Calculated properties

## (1̄11)-oriented monoclinic HfO₂ with a hydroxylated surface holding 2.3 terminal OH, 2.3 bridged OH and 2.3 H₂O per square nanometre, surface Hf atom (bonded to 6 O, and to N of the adsorbate; 1.9 Å below the adsorbate-free surface's top heavy atom) beside intact adsorbed Hf(NEtMe)4, θ = 0.76 nm⁻²
r2SCAN on r2SCAN+rVV10 geometries results
remark: at best metastable, as a reacted form is lower; a bond of the surface opens
Bader charge of Hf (ground state): 2.65 e
Bader charge of Hf (with the core hole, counting its charge): 2.76 e

## Ru(0001) with 1 ML of H in fcc sites, Hf atom (in C12H33HfN4, which has no bond to the surface; bonded to 4 N) of reacted Hf(NEtMe)4 (turned into C12H33HfN4 (with H from the slab, with no bond to the surface)), θ = 0.63 nm⁻²
r2SCAN on r2SCAN+rVV10 geometries results
remark: other products may be lower; a charge-transfer final state, so the main line may lie higher
Bader charge of Hf (with the core hole, counting its charge): 2.13 e
adsorbate's gain of Bader electrons with the core hole (which overstates the charge transfer): 0.71